Relaxed structures from a DFT study of the reaction Mg-O-H* + Zr(NMe2)4 → Mg-O-Zr(NMe2)3* + HNMe2 (next cycle's ligand exchange; following O-H* + MgCp2 → O-Mg(C5H5)* + CpH and then O-Mg(C5H5)* + H2O → O-Mg(OH)* + CpH; the grafted Mg is bonded to two O and one OH of the surface) on α-cristobalite SiO2(101) with 4.9 single silanols per nm²

They can include metastable forms, forms that only their symmetry keeps from distorting, and reference structures, such as a clean host or a free molecule. Many lattices were held, and may come from another functional. Learned potentials proposed many of the starting structures, and made any amorphous part.

A slab (8 C, 40 H, 1 Mg, 4 N, 65 O, 32 Si and 1 Zr atoms), relaxed in r2SCAN+rVV10 with the first 40 atoms held:
151
Lattice="12.8567 0 0 -2.0524 12.6918 0 0 0 27.5" pbc="T T F"
H 7.08 2.814 6
H 3.353 5.987 6
H -0.375 9.16 6
H 8.755 12.333 6
H 1.73 0.184 6.474
H 10.859 3.357 6.474
H 7.132 6.53 6.474
H 3.405 9.703 6.474
O 5.86 1.102 7.332
O 2.133 4.275 7.332
O 11.262 7.448 7.332
O 7.535 10.621 7.332
Si 6.589 2.542 7.355
Si 2.862 5.715 7.355
Si -0.866 8.888 7.355
Si 8.264 12.061 7.355
Si 2.254 0.295 7.843
O 9.267 0.518 7.773
Si 11.383 3.467 7.843
O 5.539 3.691 7.773
Si 7.656 6.64 7.843
O 1.812 6.864 7.773
Si 3.929 9.813 7.843
O 10.941 10.037 7.773
O 0 2.816 7.898
O 9.129 5.989 7.898
O 5.402 9.162 7.898
O 1.675 12.335 7.898
Si 5.232 0.017 8.345
O 2.383 1.84 8.29
Si 1.505 3.19 8.345
O 11.512 5.013 8.29
Si 10.634 6.363 8.345
O 7.785 8.186 8.29
Si 6.907 9.536 8.345
O 4.058 11.358 8.29
O 7.806 2.577 8.414
O 4.078 5.75 8.414
O 0.351 8.923 8.414
O 9.481 12.096 8.414
Si 9.108 1.721 8.851
O 10.408 2.677 8.868
Si 5.379 4.895 8.855
O 6.682 5.849 8.866
Si 1.649 8.064 8.855
O 2.955 9.018 8.865
Si 10.78 11.236 8.856
O -0.777 12.196 8.865
O 5.219 0.65 9.838
O 1.513 3.837 9.819
O 10.648 7.008 9.823
O 6.958 10.175 9.822
O 1.454 7.473 10.345
O 10.571 10.657 10.349
O 8.926 1.147 10.356
O 5.198 4.341 10.365
O 0.045 2.177 11.242
O 9.17 5.355 11.228
O 5.447 8.515 11.199
Si 6.256 9.915 11.238
O 1.67 11.701 11.248
Si 4.517 0.407 11.277
Si 0.824 3.6 11.251
Si 9.962 6.771 11.258
O 5.235 11.137 11.532
O -0.202 4.807 11.57
O 8.941 7.979 11.588
O 3.559 1.652 11.657
Si 9.393 1.372 11.891
Si 5.649 4.565 11.906
Si 1.902 7.723 11.884
Si 11.057 10.861 11.887
O 3.379 7.109 12.147
O -0.349 10.226 12.131
O 10.854 0.771 12.187
O 7.116 3.954 12.188
O 2.023 9.282 12.235
O -1.689 12.433 12.246
O 9.479 2.936 12.272
O 5.762 6.132 12.293
O 5.715 0.398 12.398
Si 12.417 1.128 12.389
O 1.981 3.641 12.376
Si 8.67 4.328 12.386
O 11.112 6.788 12.396
Si 4.918 7.506 12.364
O 7.378 9.948 12.402
Si 1.189 10.671 12.449
Si -0.416 5.923 12.73
Si 8.717 9.095 12.745
Si 5.018 12.258 12.659
O 8.317 0.57 12.819
Si 3.302 2.801 12.78
O 4.595 3.78 12.847
O 0.854 6.915 12.825
O 9.972 10.103 12.832
O -0.178 1.805 13.849
O 8.936 5.024 13.836
O 5.161 8.265 13.799
O 1.469 11.315 13.854
H 9.854 4.988 14.15
O -0.77 5.182 14.14
H 4.972 10.534 14.127
O 4.704 11.469 14.093
H 0.735 1.759 14.174
O 2.942 2.191 14.234
H 6.057 8.17 14.157
O 8.364 8.363 14.158
H -0.368 4.319 14.299
H 8.738 7.486 14.309
H 3.687 1.798 14.745
H 5.707 1.879 14.813
Mg 2.862 11.981 14.903
H 6.482 4.504 15.207
O 5.225 1.199 15.299
H 8.409 0.654 15.606
H 4.996 3.755 15.831
C 5.995 4.102 16.115
H 6.999 11.803 16.208
H 8.628 3.97 16.279
C 8.835 0.157 16.486
H 9.8 0.647 16.695
N 6.772 3.048 16.733
H 5.855 4.959 16.797
N 2.935 11.777 16.929
H 0.981 12.611 16.919
H 1.012 10.848 17.044
C 8.065 3.571 17.138
H 4.642 10.562 17.197
Zr 6.114 1.119 17.31
H 3.096 9.695 17.344
C 1.531 11.767 17.358
N 7.934 0.247 17.615
H 8.673 2.791 17.606
C 3.613 10.644 17.558
H 7.965 4.398 17.863
H 1.437 11.842 18.452
H 3.655 10.743 18.656
H 6.661 11.277 18.661
H 3.08 1.383 18.769
C 6.429 12.344 18.812
H 9.416 0.147 19.121
N 5.152 1.526 19.082
C 3.792 1.78 19.494
H 7.132 2.075 19.587
H 3.598 2.861 19.598
H 5.717 12.411 19.64
C 6.103 2.178 19.965
H 5.905 3.257 20.06
H 3.567 1.318 20.469
H 6.091 1.737 20.974

A slab (8 C, 40 H, 1 Mg, 4 N, 65 O, 32 Si and 1 Zr atoms), relaxed in r2SCAN+rVV10 with the first 40 atoms held:
151
Lattice="12.8567 0 0 -2.0524 12.6918 0 0 0 27.5" pbc="T T F"
H 7.08 2.814 6
H 3.353 5.987 6
H -0.375 9.16 6
H 8.755 12.333 6
H 1.73 0.184 6.474
H 10.859 3.357 6.474
H 7.132 6.53 6.474
H 3.405 9.703 6.474
O 5.86 1.102 7.332
O 2.133 4.275 7.332
O 11.262 7.448 7.332
O 7.535 10.621 7.332
Si 6.589 2.542 7.355
Si 2.862 5.715 7.355
Si -0.866 8.888 7.355
Si 8.264 12.061 7.355
Si 2.254 0.295 7.843
O 9.267 0.518 7.773
Si 11.383 3.467 7.843
O 5.539 3.691 7.773
Si 7.656 6.64 7.843
O 1.812 6.864 7.773
Si 3.929 9.813 7.843
O 10.941 10.037 7.773
O 0 2.816 7.898
O 9.129 5.989 7.898
O 5.402 9.162 7.898
O 1.675 12.335 7.898
Si 5.232 0.017 8.345
O 2.383 1.84 8.29
Si 1.505 3.19 8.345
O 11.512 5.013 8.29
Si 10.634 6.363 8.345
O 7.785 8.186 8.29
Si 6.907 9.536 8.345
O 4.058 11.358 8.29
O 7.806 2.577 8.414
O 4.078 5.75 8.414
O 0.351 8.923 8.414
O 9.481 12.096 8.414
Si 9.11 1.721 8.848
O 10.406 2.682 8.867
Si 5.379 4.894 8.855
O 6.682 5.85 8.865
Si 1.65 8.063 8.854
O 2.954 9.019 8.864
Si 10.782 11.237 8.857
O -0.777 12.197 8.863
O 5.204 0.649 9.835
O 1.51 3.863 9.803
O 10.64 7.001 9.828
O 6.94 10.181 9.822
O 8.95 1.138 10.35
O 1.464 7.457 10.339
O 5.208 4.337 10.366
O 10.585 10.659 10.352
O 0.053 2.215 11.236
Si 0.823 3.642 11.237
O 5.426 8.548 11.221
Si 6.238 9.946 11.245
Si 4.51 0.457 11.287
O 9.13 5.399 11.27
Si 9.951 6.798 11.265
O 1.652 11.756 11.324
O -0.217 4.844 11.543
O 3.569 1.724 11.628
O 8.953 8.029 11.58
O 5.226 11.17 11.552
Si 9.413 1.388 11.881
Si 5.637 4.578 11.91
Si 1.904 7.731 11.878
Si 11.07 10.888 11.887
O 10.876 0.81 12.212
O 9.479 2.96 12.233
O 7.098 3.961 12.233
O 3.375 7.116 12.174
O 2.027 9.296 12.187
O -0.347 10.244 12.161
O -1.671 12.464 12.219
O 1.983 3.717 12.35
O 5.77 6.151 12.268
O 5.726 0.462 12.381
Si 12.445 1.163 12.389
Si 8.655 4.335 12.401
O 11.095 6.805 12.411
Si 4.916 7.518 12.374
O 7.368 9.976 12.404
Si 1.198 10.673 12.485
Si -0.423 5.943 12.72
Si 8.718 9.142 12.736
Si 5.01 12.314 12.662
O 8.336 0.597 12.807
Si 3.281 2.842 12.78
O 0.842 6.942 12.822
O 9.968 10.154 12.835
O 4.571 3.837 12.868
O -0.111 1.833 13.844
O 5.177 8.234 13.827
O 8.932 4.965 13.884
O 1.494 11.217 13.927
H 0.825 1.825 14.12
O -0.763 5.178 14.124
H 6.1 8.201 14.124
O 4.698 11.563 14.116
O 2.882 2.208 14.198
H 9.865 4.968 14.151
O 8.365 8.405 14.152
H 5.006 10.646 14.19
H -0.353 4.314 14.261
H 8.814 7.572 14.336
H 3.685 1.765 14.699
Mg 2.834 12.003 14.968
H 8.286 1.69 15.106
H 6.258 3.51 15.157
O 4.873 1.218 15.288
H 3.98 3.821 15.716
H 4.839 5.379 15.663
H 9.296 0.43 15.826
C 8.778 1.38 16.033
N 6.042 3.678 16.14
C 4.767 4.415 16.183
H 9.559 2.125 16.263
H 7.185 5.474 16.281
H 8.075 3.964 16.6
C 7.123 4.476 16.733
Zr 5.764 1.384 16.989
H 5.316 11.138 16.957
N 3.32 11.803 17.001
N 7.816 1.261 17.105
H 4.507 4.595 17.229
H 4.127 9.849 17.261
H 1.246 12.102 17.325
H 2.902 1.954 17.439
H 1.764 10.418 17.483
C 4.373 10.906 17.46
C 2.064 11.461 17.676
H 6.929 4.587 17.804
H 6.966 12.689 18.31
C 8.435 0.93 18.369
C 3.217 2.159 18.469
H 4.55 10.985 18.547
N 4.652 2.005 18.613
H 9.118 1.723 18.718
H 2.89 3.183 18.714
H 2.129 11.586 18.769
H 2.663 1.473 19.13
H 7.678 0.779 19.15
H 6.179 2.24 20.039
C 5.092 2.33 19.951
H 4.826 3.365 20.225
H 4.637 1.671 20.708

A slab (8 C, 40 H, 1 Mg, 4 N, 65 O, 32 Si and 1 Zr atoms), relaxed in r2SCAN+rVV10 with the first 40 atoms held:
151
Lattice="12.8567 0 0 -2.0524 12.6918 0 0 0 27.5" pbc="T T F"
H 7.08 2.814 6
H 3.353 5.987 6
H -0.375 9.16 6
H 8.755 12.333 6
H 1.73 0.184 6.474
H 10.859 3.357 6.474
H 7.132 6.53 6.474
H 3.405 9.703 6.474
O 5.86 1.102 7.332
O 2.133 4.275 7.332
O 11.262 7.448 7.332
O 7.535 10.621 7.332
Si 6.589 2.542 7.355
Si 2.862 5.715 7.355
Si -0.866 8.888 7.355
Si 8.264 12.061 7.355
Si 2.254 0.295 7.843
O 9.267 0.518 7.773
Si 11.383 3.467 7.843
O 5.539 3.691 7.773
Si 7.656 6.64 7.843
O 1.812 6.864 7.773
Si 3.929 9.813 7.843
O 10.941 10.037 7.773
O 0 2.816 7.898
O 9.129 5.989 7.898
O 5.402 9.162 7.898
O 1.675 12.335 7.898
Si 5.232 0.017 8.345
O 2.383 1.84 8.29
Si 1.505 3.19 8.345
O 11.512 5.013 8.29
Si 10.634 6.363 8.345
O 7.785 8.186 8.29
Si 6.907 9.536 8.345
O 4.058 11.358 8.29
O 7.806 2.577 8.414
O 4.078 5.75 8.414
O 0.351 8.923 8.414
O 9.481 12.096 8.414
Si 9.106 1.72 8.849
Si 5.383 4.897 8.841
O 10.407 2.676 8.868
O 6.682 5.855 8.866
Si 1.649 8.065 8.858
O 2.957 9.015 8.865
Si 10.779 11.236 8.856
O -0.777 12.195 8.865
O 5.263 0.663 9.827
O 1.528 3.788 9.849
O 10.647 7.004 9.822
O 6.904 10.189 9.824
O 8.904 1.139 10.345
O 5.218 4.315 10.336
O 10.563 10.652 10.346
O 1.456 7.479 10.353
O 1.696 11.656 11.128
Si 4.501 0.385 11.221
O 9.15 5.357 11.232
O 5.437 8.529 11.23
O 0 2.156 11.252
Si 0.846 3.54 11.291
Si 9.958 6.765 11.253
Si 6.231 9.942 11.262
O 3.525 1.618 11.582
O -0.148 4.78 11.606
O 8.943 7.975 11.581
O 5.204 11.143 11.625
Si 9.353 1.366 11.883
Si 5.641 4.55 11.872
Si 1.899 7.726 11.896
Si 11.062 10.849 11.88
O -0.333 10.235 12.097
O 10.802 0.729 12.173
O 9.48 2.934 12.243
O 7.102 3.945 12.22
O 3.37 7.098 12.169
O 5.749 6.115 12.266
O 2.024 9.281 12.255
O -1.715 12.42 12.251
O 5.633 0.402 12.423
Si 12.361 1.097 12.385
Si 8.665 4.319 12.384
O 11.117 6.767 12.38
Si 4.913 7.497 12.372
O 7.392 9.959 12.388
Si 1.21 10.693 12.391
O 1.963 3.499 12.466
Si -0.41 5.912 12.735
Si 8.718 9.096 12.733
Si 4.964 12.28 12.745
O 8.242 0.634 12.816
Si 3.332 2.677 12.815
O 4.554 3.78 12.783
O 0.852 6.916 12.84
O 9.995 10.075 12.833
O 1.505 11.44 13.734
O 8.945 4.99 13.846
O 5.156 8.191 13.833
O -0.274 1.762 13.858
H 9.876 4.989 14.123
O -0.8 5.191 14.149
H 6.085 8.268 14.103
O 8.344 8.357 14.141
H 0.624 1.697 14.21
O 3.3 1.959 14.231
O 4.652 11.639 14.216
H -0.421 4.319 14.318
H 8.739 7.491 14.299
H 4.569 10.676 14.257
Mg 4.507 0.218 14.473
H 6.315 2.169 14.618
H 4.792 4.456 14.595
H 1.523 3.907 15.115
O 5.77 1.651 15.217
H 6.577 5.786 15.446
H 2.976 5.543 15.532
N 4.841 4.559 15.608
H 4.369 6.637 15.648
H 6.896 4.053 15.684
H 1.802 0.274 16.034
C 6.235 4.876 15.958
C 3.958 5.679 15.984
H 0.284 3.087 16.099
C 1.199 3.704 16.142
H 0.391 11.327 16.198
Zr 4.151 2.361 16.444
N 3.856 0.19 16.503
H 0.909 4.665 16.601
C 0.447 12.346 16.606
N 2.248 3.041 16.866
H 2.675 10.996 16.949
H 6.305 5.025 17.037
H 3.839 5.697 17.07
H 3.754 12.391 17.148
C 2.723 12.048 17.275
H 6.94 1.715 17.464
H 0.098 12.314 17.65
H 0.919 1.929 18.084
C 1.795 2.59 18.171
N 5.236 2.734 18.162
C 6.602 2.273 18.34
H 2.49 12.064 18.352
H 7.294 3.118 18.492
H 2.579 2.015 18.683
H 1.518 3.428 18.832
H 3.834 3.969 19.137
H 6.694 1.62 19.222
C 4.833 3.553 19.288
H 5.527 4.397 19.436
H 4.825 2.98 20.229

A slab (8 C, 40 H, 1 Mg, 4 N, 65 O, 32 Si and 1 Zr atoms), relaxed in r2SCAN+rVV10 with the first 40 atoms held:
151
Lattice="12.8567 0 0 -2.0524 12.6918 0 0 0 27.5" pbc="T T F"
H 7.08 2.814 6
H 3.353 5.987 6
H -0.375 9.16 6
H 8.755 12.333 6
H 1.73 0.184 6.474
H 10.859 3.357 6.474
H 7.132 6.53 6.474
H 3.405 9.703 6.474
O 5.86 1.102 7.332
O 2.133 4.275 7.332
O 11.262 7.448 7.332
O 7.535 10.621 7.332
Si 6.589 2.542 7.355
Si 2.862 5.715 7.355
Si -0.866 8.888 7.355
Si 8.264 12.061 7.355
Si 2.254 0.295 7.843
O 9.267 0.518 7.773
Si 11.383 3.467 7.843
O 5.539 3.691 7.773
Si 7.656 6.64 7.843
O 1.812 6.864 7.773
Si 3.929 9.813 7.843
O 10.941 10.037 7.773
O 0 2.816 7.898
O 9.129 5.989 7.898
O 5.402 9.162 7.898
O 1.675 12.335 7.898
Si 5.232 0.017 8.345
O 2.383 1.84 8.29
Si 1.505 3.19 8.345
O 11.512 5.013 8.29
Si 10.634 6.363 8.345
O 7.785 8.186 8.29
Si 6.907 9.536 8.345
O 4.058 11.358 8.29
O 7.806 2.577 8.414
O 4.078 5.75 8.414
O 0.351 8.923 8.414
O 9.481 12.096 8.414
Si 9.104 1.72 8.849
Si 5.381 4.897 8.84
O 10.408 2.674 8.868
O 6.682 5.852 8.866
Si 1.649 8.064 8.856
O 2.957 9.014 8.865
Si 10.779 11.236 8.857
O -0.777 12.194 8.865
O 5.255 0.669 9.824
O 10.66 6.986 9.832
O 6.908 10.187 9.825
O 1.551 3.779 9.852
O 8.887 1.146 10.345
O 5.194 4.313 10.328
O 1.45 7.471 10.346
O 10.563 10.658 10.35
O 1.731 11.607 11.097
Si 4.518 0.344 11.222
O 0.04 2.103 11.208
O 9.205 5.299 11.238
O 5.495 8.474 11.216
Si 0.873 3.495 11.289
Si 9.999 6.714 11.272
Si 6.262 9.9 11.269
O 3.523 1.544 11.639
O -0.13 4.721 11.621
O 8.973 7.911 11.619
O 5.216 11.072 11.669
Si 9.363 1.336 11.879
Si 5.651 4.512 11.859
Si 1.919 7.697 11.884
Si 11.077 10.827 11.883
O 10.819 0.691 12.111
O 7.12 3.9 12.132
O 3.398 7.073 12.117
O -0.313 10.214 12.074
Si 12.368 1.072 12.35
O 9.495 2.892 12.289
O 5.766 6.069 12.288
O 2.041 9.247 12.264
O -1.703 12.392 12.289
O 5.665 0.36 12.399
Si 8.666 4.274 12.378
O 11.158 6.704 12.401
Si 4.939 7.456 12.355
O 7.432 9.92 12.383
Si 1.232 10.664 12.37
O 1.973 3.434 12.48
Si 8.748 9.051 12.749
Si 4.983 12.248 12.749
O 8.286 0.567 12.819
Si 3.359 2.641 12.837
O 4.572 3.736 12.768
Si -0.363 5.855 12.753
O 0.893 6.87 12.834
O 10.026 10.031 12.836
O 1.526 11.432 13.701
O 12.546 1.793 13.808
O 8.876 4.966 13.845
O 5.153 8.165 13.815
H 6.078 8.234 14.1
H 0.586 1.747 14.164
H 9.788 4.947 14.173
O -0.681 5.13 14.182
O 8.367 8.335 14.167
O 4.637 11.646 14.24
O 3.332 1.966 14.286
H -0.419 4.203 14.256
H 8.706 7.442 14.304
H 4.586 10.683 14.303
Mg 4.582 0.149 14.487
H 4.912 4.353 14.648
H 2.574 4.737 14.699
H 3.473 6.27 14.778
O 5.767 1.641 15.16
C 3.265 5.33 15.3
H 1.799 0.04 15.644
H 6.621 1.443 15.55
N 4.503 4.569 15.556
H 5.571 6.385 15.848
H 0.947 1.966 16.109
H 0.36 11.192 16.216
H 6.441 4.902 16.312
C 5.467 5.392 16.303
H 2.781 5.556 16.251
N 3.746 0.13 16.448
Zr 4.067 2.314 16.4
H 0.486 3.658 16.432
C 0.343 12.268 16.436
C 0.964 2.758 16.86
H 7.214 2.931 16.971
H 2.556 10.979 17.064
N 2.314 3.024 17.3
H 5.127 5.51 17.334
C 2.529 12.042 17.358
H -0.176 12.417 17.396
H 3.557 12.421 17.361
H 0.319 2.421 17.688
N 5.408 2.505 17.958
C 6.839 2.688 17.969
H 1.748 4.904 18.101
H 7.363 1.782 18.319
C 2.296 3.988 18.382
H 2.16 12.074 18.396
H 7.141 3.508 18.642
H 3.311 4.281 18.668
H 3.854 1.958 19.279
C 4.925 2.183 19.291
H 1.796 3.588 19.28
H 5.444 1.301 19.698
H 5.087 3.013 19.999

A slab (8 C, 40 H, 1 Mg, 4 N, 65 O, 32 Si and 1 Zr atoms), relaxed in r2SCAN+rVV10 with the first 40 atoms held:
151
Lattice="12.8567 0 0 -2.0524 12.6918 0 0 0 27.5" pbc="T T F"
H 7.08 2.814 6
H 3.353 5.987 6
H -0.375 9.16 6
H 8.755 12.333 6
H 1.73 0.184 6.474
H 10.859 3.357 6.474
H 7.132 6.53 6.474
H 3.405 9.703 6.474
O 5.86 1.102 7.332
O 2.133 4.275 7.332
O 11.262 7.448 7.332
O 7.535 10.621 7.332
Si 6.589 2.542 7.355
Si 2.862 5.715 7.355
Si -0.866 8.888 7.355
Si 8.264 12.061 7.355
Si 2.254 0.295 7.843
O 9.267 0.518 7.773
Si 11.383 3.467 7.843
O 5.539 3.691 7.773
Si 7.656 6.64 7.843
O 1.812 6.864 7.773
Si 3.929 9.813 7.843
O 10.941 10.037 7.773
O 0 2.816 7.898
O 9.129 5.989 7.898
O 5.402 9.162 7.898
O 1.675 12.335 7.898
Si 5.232 0.017 8.345
O 2.383 1.84 8.29
Si 1.505 3.19 8.345
O 11.512 5.013 8.29
Si 10.634 6.363 8.345
O 7.785 8.186 8.29
Si 6.907 9.536 8.345
O 4.058 11.358 8.29
O 7.806 2.577 8.414
O 4.078 5.75 8.414
O 0.351 8.923 8.414
O 9.481 12.096 8.414
Si 9.106 1.72 8.849
Si 5.383 4.897 8.841
O 10.407 2.677 8.868
O 6.681 5.855 8.866
Si 1.649 8.065 8.859
O 2.957 9.015 8.865
Si 10.779 11.236 8.856
O -0.777 12.195 8.865
O 5.262 0.665 9.827
O 1.528 3.789 9.848
O 10.646 7.004 9.823
O 6.902 10.188 9.824
O 8.904 1.138 10.344
O 5.22 4.313 10.335
O 10.564 10.652 10.346
O 1.456 7.481 10.354
O 1.697 11.656 11.129
Si 4.5 0.386 11.221
O 9.146 5.358 11.233
O 5.437 8.528 11.234
O -0.001 2.157 11.25
Si 0.845 3.542 11.29
Si 9.957 6.766 11.254
Si 6.23 9.942 11.264
O 3.521 1.616 11.581
O -0.15 4.781 11.603
O 8.942 7.976 11.582
O 5.203 11.142 11.629
Si 9.353 1.366 11.882
Si 5.641 4.548 11.872
Si 1.898 7.727 11.898
Si 11.062 10.85 11.88
O -0.332 10.237 12.101
O 10.802 0.73 12.173
O 9.48 2.935 12.24
O 7.102 3.944 12.223
O 3.368 7.098 12.171
O 5.747 6.113 12.266
O 2.023 9.282 12.26
O -1.715 12.421 12.25
O 5.633 0.405 12.42
Si 12.361 1.099 12.384
Si 8.665 4.318 12.384
O 11.115 6.766 12.381
Si 4.912 7.494 12.374
O 7.391 9.96 12.389
Si 1.211 10.696 12.394
O 1.96 3.502 12.464
Si -0.411 5.911 12.734
Si 8.718 9.097 12.734
Si 4.963 12.283 12.745
O 8.243 0.635 12.815
Si 3.328 2.677 12.813
O 4.552 3.778 12.781
O 0.849 6.916 12.841
O 9.995 10.076 12.833
O 1.508 11.445 13.735
O 8.948 4.987 13.846
O 5.153 8.185 13.837
O -0.272 1.765 13.857
H 9.879 4.986 14.122
O -0.799 5.188 14.148
H 6.082 8.266 14.106
O 8.344 8.36 14.142
H 0.627 1.7 14.209
O 3.293 1.961 14.23
O 4.647 11.648 14.218
H -0.422 4.315 14.314
H 8.745 7.498 14.306
H 4.562 10.686 14.264
Mg 4.516 0.224 14.47
H 6.297 2.199 14.565
H 4.714 4.525 14.58
H 1.511 3.928 15.144
O 5.776 1.68 15.184
H 6.543 5.829 15.365
H 6.872 4.093 15.552
N 4.815 4.601 15.592
H 2.947 5.583 15.659
H 4.346 6.676 15.699
C 6.226 4.91 15.875
H 1.831 0.256 16.049
C 3.957 5.712 16.046
H 0.291 3.076 16.122
C 1.197 3.705 16.169
H 0.446 11.321 16.232
Zr 4.165 2.384 16.425
N 3.89 0.21 16.504
H 0.897 4.654 16.645
C 0.489 12.347 16.624
N 2.261 3.047 16.875
H 6.35 5.037 16.952
H 2.741 11.037 16.975
H 3.913 5.711 17.137
H 3.8 12.451 17.141
C 2.775 12.095 17.282
H 6.984 1.782 17.41
H 0.149 12.324 17.671
H 0.956 1.914 18.101
N 5.273 2.778 18.124
C 1.827 2.583 18.182
C 6.647 2.339 18.287
H 7.328 3.196 18.426
H 2.552 12.126 18.361
H 2.623 2.015 18.683
H 1.548 3.415 18.849
H 3.861 3.994 19.108
H 6.761 1.693 19.172
C 4.871 3.602 19.245
H 5.549 4.463 19.371
H 4.892 3.042 20.195

A slab (8 C, 40 H, 1 Mg, 4 N, 65 O, 32 Si and 1 Zr atoms), relaxed in r2SCAN+rVV10 with the first 40 atoms held:
151
Lattice="12.8567 0 0 -2.0524 12.6918 0 0 0 27.5" pbc="T T F"
H 7.08 2.814 6
H 3.353 5.987 6
H -0.375 9.16 6
H 8.755 12.333 6
H 1.73 0.184 6.474
H 10.859 3.357 6.474
H 7.132 6.53 6.474
H 3.405 9.703 6.474
O 5.86 1.102 7.332
O 2.133 4.275 7.332
O 11.262 7.448 7.332
O 7.535 10.621 7.332
Si 6.589 2.542 7.355
Si 2.862 5.715 7.355
Si -0.866 8.888 7.355
Si 8.264 12.061 7.355
Si 2.254 0.294 7.843
O 9.266 0.518 7.774
Si 11.383 3.467 7.843
O 5.539 3.691 7.774
Si 7.656 6.64 7.843
O 1.812 6.864 7.774
Si 3.929 9.813 7.843
O 10.942 10.037 7.774
O 0 2.816 7.898
O 9.129 5.989 7.898
O 5.402 9.162 7.898
O 1.675 12.335 7.898
Si 5.232 0.017 8.345
O 2.383 1.84 8.29
Si 1.505 3.19 8.345
O 11.512 5.013 8.29
Si 10.634 6.363 8.345
O 7.785 8.186 8.29
Si 6.907 9.536 8.345
O 4.058 11.358 8.29
O 7.806 2.577 8.414
O 4.078 5.75 8.414
O 0.351 8.923 8.414
O 9.48 12.096 8.414
Si 9.109 1.72 8.85
O 10.407 2.679 8.868
Si 5.379 4.894 8.856
O 6.682 5.849 8.866
Si 1.65 8.064 8.855
O 2.956 9.019 8.864
Si 10.779 11.236 8.855
O -0.777 12.195 8.864
O 5.222 0.651 9.837
O 1.511 3.846 9.814
O 10.639 7.006 9.827
O 6.963 10.179 9.818
O 1.46 7.47 10.343
O 10.566 10.653 10.344
O 8.938 1.137 10.352
O 5.2 4.343 10.368
O 5.449 8.531 11.204
Si 6.256 9.932 11.234
Si 4.519 0.427 11.278
O 0.047 2.203 11.252
Si 0.829 3.623 11.253
O 9.163 5.379 11.267
Si 9.963 6.79 11.271
O 1.664 11.726 11.265
O 5.238 11.159 11.512
O 3.572 1.682 11.644
O -0.191 4.836 11.572
O 8.953 8.008 11.602
Si 9.411 1.376 11.884
Si 5.653 4.569 11.909
Si 1.913 7.735 11.879
Si 11.065 10.872 11.873
O 3.387 7.119 12.149
O -0.347 10.222 12.111
O 10.87 0.776 12.191
O 9.491 2.942 12.244
O 7.117 3.953 12.194
O 2.038 9.297 12.21
O -1.665 12.447 12.21
O 5.771 6.14 12.285
O 5.719 0.414 12.399
Si 12.435 1.136 12.389
O 1.993 3.671 12.369
Si 8.671 4.324 12.402
O 11.118 6.808 12.405
Si 4.928 7.513 12.365
O 7.375 9.972 12.4
Si 1.186 10.673 12.444
Si 5.026 12.28 12.642
Si -0.406 5.948 12.735
Si 8.72 9.133 12.748
O 8.33 0.582 12.813
Si 3.305 2.817 12.781
O 0.863 6.943 12.83
O 9.977 10.138 12.834
O 4.598 3.798 12.861
O 5.174 8.265 13.804
O -0.146 1.784 13.857
O 8.93 4.962 13.878
O 1.446 11.284 13.868
O -0.755 5.214 14.15
H 5.027 10.562 14.126
O 4.72 11.483 14.074
H 0.777 1.76 14.161
O 2.921 2.188 14.216
H 9.853 4.95 14.176
H 6.075 8.178 14.151
O 8.352 8.429 14.173
H -0.304 4.386 14.348
H 8.836 7.634 14.422
H 3.644 1.757 14.743
Mg 2.868 11.918 14.892
H 5.614 1.794 15.042
O 5.048 1.101 15.398
H 8.22 2.552 15.647
H 7.839 0.826 15.766
C 8.103 1.713 16.355
H 4.459 9.76 16.61
H 2.617 0.802 16.708
H 9.097 1.524 16.796
H 5.267 11.327 16.793
N 3.147 11.431 16.877
H 2.068 2.446 17.027
H 1.94 9.684 17.066
C 4.411 10.73 17.134
N 7.104 1.987 17.364
H 1.097 11.207 17.361
C 2.463 1.537 17.509
C 2.05 10.687 17.504
H 7.56 4.043 17.596
Zr 5.416 0.847 17.658
H 1.674 1.137 18.169
N 3.69 1.794 18.232
C 7.457 3.12 18.189
H 4.552 10.535 18.206
H 2.211 10.561 18.585
H 8.414 2.96 18.715
H 6.69 3.295 18.95
H 3.196 3.721 18.965
H 8.043 0.45 19.336
C 3.504 2.725 19.321
N 5.967 0.259 19.587
H 4.433 2.837 19.886
H 2.729 2.375 20.022
C 7.319 0.119 20.085
H 1.938 12.635 20.234
H 5.504 11.765 20.35
C 2.965 12.519 20.593
H 3.109 11.461 20.873
H 7.478 0.716 21
H 5.118 0.413 21.523
